DFT results

formula  symmetry  method  average volume per atom [Å^3/atom]
ThCu2Br6  P-31m, trigonal  BEEF-vdW  30.9